Calculated properties

We ran scalar-relativistic LDA on the isolated neutral Tl–Bi diatomic system (lowest-energy state found, with respect to the isolated atoms) (remark: not checked against measurements; lacks spin-orbit coupling, which matters here) and found that its interaction energy at a separation of 2 Å is 3.629 eV, its interaction energy at a separation of 2.2 Å is 0.232 eV, its interaction energy at a separation of 2.4 Å is -1.217 eV and its interaction energy at a separation of 2.6 Å is -1.877 eV. We ran scalar-relativistic CCSD(T) on the isolated neutral Be–Ar diatomic system (lowest-energy state found, with respect to the isolated atoms) (remark: not checked against measurements) and found that its interaction energy at a separation of 2.2 Å is 0.881 eV, its interaction energy at a separation of 2.4 Å is 0.579 eV, its interaction energy at a separation of 2.6 Å is 0.364 eV, its interaction energy at a separation of 2.8 Å is 0.216 eV, its interaction energy at a separation of 3 Å is 0.120 eV and its interaction energy at a separation of 3.25 Å is 0.049 eV. We ran scalar-relativistic PBE0 on the isolated neutral H–Fe diatomic system (lowest-energy state found, with respect to the isolated atoms) (remark: not checked against measurements) and found that its interaction energy at a separation of 1.2 Å is -0.789 eV and its interaction energy at a separation of 1.3 Å is -1.493 eV. When the isolated neutral Be–Re diatomic system (lowest-energy state found, with respect to the isolated atoms) is calculated with scalar-relativistic MP2 (remark: not checked against measurements), the interaction energy at a separation of 0.15 Å is 8808.8 eV, the interaction energy at a separation of 0.2 Å is 4850.4 eV, the interaction energy at a separation of 0.25 Å is 2947.6 eV, the interaction energy at a separation of 0.3 Å is 1925.8 eV, the interaction energy at a separation of 0.35 Å is 1312.6 eV and the interaction energy at a separation of 0.4 Å is 916.9 eV. We ran scalar-relativistic Hartree-Fock on the isolated neutral Na–S diatomic system (lowest-energy state found, with respect to the isolated atoms) (remark: not checked against measurements) and found that its interaction energy at a separation of 0.125 Å is 9086.5 eV, its interaction energy at a separation of 0.15 Å is 6700.7 eV, its interaction energy at a separation of 0.2 Å is 3947.8 eV, its interaction energy at a separation of 0.25 Å is 2483.9 eV, its interaction energy at a separation of 0.3 Å is 1653.0 eV and its interaction energy at a separation of 0.35 Å is 1159.5 eV. We ran scalar-relativistic MP2 on the isolated neutral Cr–Kr diatomic system (lowest-energy state found, with respect to the isolated atoms) (remark: not checked against measurements) and found that its interaction energy at a separation of 0.4 Å is 2789.5 eV, its interaction energy at a separation of 0.45 Å is 1965.4 eV, its interaction energy at a separation of 0.5 Å is 1433.9 eV, its interaction energy at a separation of 0.6 Å is 824.4 eV, its interaction energy at a separation of 0.7 Å is 498.7 eV and its interaction energy at a separation of 0.8 Å is 307.3 eV. When the isolated neutral Sc–Se diatomic system (lowest-energy state found, with respect to the isolated atoms) is calculated with scalar-relativistic CCSD(T) (remark: not checked against measurements; less sure, as one determinant describes the pair poorly), the interaction energy at a separation of 1.2 Å is 50.15 eV. We ran scalar-relativistic Hartree-Fock on the isolated neutral P–Hg diatomic system (lowest-energy state found, with respect to the isolated atoms) (remark: not checked against measurements) and found that its interaction energy at a separation of 0.6 Å is 970.2 eV, its interaction energy at a separation of 0.7 Å is 583.6 eV, its interaction energy at a separation of 0.8 Å is 360.2 eV, its interaction energy at a separation of 0.9 Å is 223.6 eV, its interaction energy at a separation of 1 Å is 140.3 eV and its interaction energy at a separation of 1.1 Å is 89.87 eV. We ran scalar-relativistic Hartree-Fock on the isolated neutral Mg–K diatomic system (lowest-energy state found, with respect to the isolated atoms) (remark: not checked against measurements) and found that its interaction energy at a separation of 0.9 Å is 104.0 eV, its interaction energy at a separation of 1 Å is 74.92 eV, its interaction energy at a separation of 1.1 Å is 53.49 eV, its interaction energy at a separation of 1.2 Å is 37.81 eV, its interaction energy at a separation of 1.3 Å is 26.82 eV and its interaction energy at a separation of 1.4 Å is 19.31 eV. When an isolated pair of neutral Mn and Br atoms (lowest electronic state found, relative to the separate atoms) is calculated with scalar-relativistic CCSD(T) (remark: not checked against measurements; less sure, as one determinant describes the pair poorly), the interaction energy at a separation of 1 Å is 112.4 eV, the interaction energy at a separation of 1.6 Å is 6.165 eV and the interaction energy at a separation of 1.8 Å is 0.841 eV. When an isolated pair of neutral Li and Ti atoms (lowest electronic state found, relative to the separate atoms) is calculated with scalar-relativistic Hartree-Fock (remark: not checked against measurements), the interaction energy at a separation of 0.7 Å is 76.51 eV, the interaction energy at a separation of 0.8 Å is 50.30 eV, the interaction energy at a separation of 0.9 Å is 33.02 eV, the interaction energy at a separation of 1 Å is 21.77 eV, the interaction energy at a separation of 1.1 Å is 14.60 eV and the interaction energy at a separation of 1.2 Å is 10.15 eV. We ran scalar-relativistic LDA on the isolated neutral Hf–Ir diatomic system (lowest-energy state found, with respect to the isolated atoms) (remark: not checked against measurements) and found that its interaction energy at a separation of 0.45 Å is 7316.1 eV, its interaction energy at a separation of 0.5 Å is 5140.5 eV, its interaction energy at a separation of 0.6 Å is 2593.6 eV, its interaction energy at a separation of 0.7 Å is 1398.8 eV, its interaction energy at a separation of 0.8 Å is 788.1 eV and its interaction energy at a separation of 0.9 Å is 454.6 eV. When the isolated neutral Si–Xe diatomic system (lowest-energy state found, with respect to the isolated atoms) is calculated with scalar-relativistic LDA (remark: not checked against measurements), the interaction energy at a separation of 0.25 Å is 7965.7 eV, the interaction energy at a separation of 0.3 Å is 5312.9 eV, the interaction energy at a separation of 0.35 Å is 3652.9 eV, the interaction energy at a separation of 0.4 Å is 2567.8 eV, the interaction energy at a separation of 0.45 Å is 1861.4 eV and the interaction energy at a separation of 0.5 Å is 1390.5 eV. We ran scalar-relativistic PBE0 on the isolated neutral As–Mo diatomic system (lowest-energy state found, with respect to the isolated atoms) (remark: not checked against measurements) and found that its interaction energy at a separation of 1.3 Å is 43.66 eV, its interaction energy at a separation of 1.4 Å is 27.21 eV, its interaction energy at a separation of 1.5 Å is 16.23 eV, its interaction energy at a separation of 1.6 Å is 9.004 eV, its interaction energy at a separation of 1.8 Å is 1.283 eV and its interaction energy at a separation of 2 Å is -1.612 eV. When the isolated neutral Mg–Ba diatomic system (lowest-energy state found, with respect to the isolated atoms) is calculated with scalar-relativistic LDA (remark: not checked against measurements), the interaction energy at a separation of 0.5 Å is 1232.1 eV, the interaction energy at a separation of 0.6 Å is 731.2 eV, the interaction energy at a separation of 0.7 Å is 446.9 eV, the interaction energy at a separation of 0.8 Å is 277.7 eV, the interaction energy at a separation of 0.9 Å is 179.9 eV and the interaction energy at a separation of 1 Å is 122.6 eV. We ran scalar-relativistic PBE0 on an isolated pair of neutral Li and Al atoms (lowest electronic state found, relative to the separate atoms) (remark: not checked against measurements) and found that its interaction energy at a separation of 0.25 Å is 641.6 eV, its interaction energy at a separation of 0.3 Å is 457.4 eV, its interaction energy at a separation of 0.35 Å is 342.4 eV, its interaction energy at a separation of 0.4 Å is 259.9 eV, its interaction energy at a separation of 0.45 Å is 197.4 eV and its interaction energy at a separation of 0.5 Å is 150.3 eV. We ran scalar-relativistic CCSD(T) on an isolated pair of neutral Sn and Lu atoms (lowest electronic state found, relative to the separate atoms) (remark: not checked against measurements) and found that its interaction energy at a separation of 1.8 Å is 9.797 eV, its interaction energy at a separation of 2 Å is 3.718 eV, its interaction energy at a separation of 2.2 Å is 0.484 eV, its interaction energy at a separation of 2.4 Å is -1.112 eV and its interaction energy at a separation of 2.6 Å is -1.931 eV. We ran scalar-relativistic ωB97M-V on an isolated pair of neutral Xe and Bi atoms (lowest electronic state found, relative to the separate atoms) (remark: not checked against measurements; lacks spin-orbit coupling, which matters here) and found that its interaction energy at a separation of 2 Å is 11.36 eV, its interaction energy at a separation of 2.2 Å is 5.904 eV, its interaction energy at a separation of 2.4 Å is 3.194 eV, its interaction energy at a separation of 2.6 Å is 1.900 eV, its interaction energy at a separation of 2.8 Å is 1.326 eV and its interaction energy at a separation of 3 Å is 0.843 eV. When an isolated pair of neutral K and Nb atoms (lowest electronic state found, relative to the separate atoms) is calculated with scalar-relativistic MP2 (remark: not checked against measurements), the interaction energy at a separation of 0.35 Å is 3858.5 eV, the interaction energy at a separation of 0.4 Å is 2678.2 eV, the interaction energy at a separation of 0.45 Å is 1908.1 eV, the interaction energy at a separation of 0.5 Å is 1404.9 eV, the interaction energy at a separation of 0.6 Å is 818.6 eV and the interaction energy at a separation of 0.7 Å is 504.1 eV. We ran scalar-relativistic LDA on an isolated pair of neutral S and Sc atoms (lowest electronic state found, relative to the separate atoms) (remark: not checked against measurements) and found that its interaction energy at a separation of 0.45 Å is 1010.7 eV, its interaction energy at a separation of 0.5 Å is 758.8 eV, its interaction energy at a separation of 0.6 Å is 457.4 eV, its interaction energy at a separation of 0.7 Å is 295.5 eV, its interaction energy at a separation of 0.8 Å is 188.9 eV and its interaction energy at a separation of 0.9 Å is 116.4 eV. When the isolated neutral He–Fe diatomic system (lowest-energy state found, with respect to the isolated atoms) is calculated with scalar-relativistic PBE0 (remark: not checked against measurements), the interaction energy at a separation of 0.05 Å is 10375.7 eV, the interaction energy at a separation of 0.07 Å is 6553.8 eV, the interaction energy at a separation of 0.1 Å is 3870.7 eV, the interaction energy at a separation of 0.125 Å is 2726.3 eV, the interaction energy at a separation of 0.15 Å is 2017.3 eV and the interaction energy at a separation of 0.2 Å is 1198.9 eV. We ran scalar-relativistic PBE0 on the isolated neutral V–Hf diatomic system (lowest-energy state found, with respect to the isolated atoms) (remark: not checked against measurements) and found that its interaction energy at a separation of 0.3 Å is 9232.8 eV, its interaction energy at a separation of 0.35 Å is 6141.1 eV, its interaction energy at a separation of 0.4 Å is 4174.7 eV, its interaction energy at a separation of 0.45 Å is 2897.5 eV, its interaction energy at a separation of 0.5 Å is 2063.3 eV and its interaction energy at a separation of 0.6 Å is 1115.6 eV. When an isolated pair of neutral Se and Sn atoms (lowest electronic state found, relative to the separate atoms) is calculated with scalar-relativistic MP2 (remark: not checked against measurements), the interaction energy at a separation of 0.35 Å is 6899.4 eV, the interaction energy at a separation of 0.4 Å is 4886.9 eV, the interaction energy at a separation of 0.8 Å is 512.2 eV, the interaction energy at a separation of 0.9 Å is 311.1 eV, the interaction energy at a separation of 1 Å is 191.6 eV and the interaction energy at a separation of 1.1 Å is 120.7 eV. When an isolated Na⁰–Na⁰ atom pair (lowest-energy state found, with respect to the isolated atoms) is calculated with scalar-relativistic Hartree-Fock (remark: not checked against measurements), the interaction energy at a separation of 2.4 Å is 0.514 eV and the interaction energy at a separation of 2.6 Å is 0.256 eV.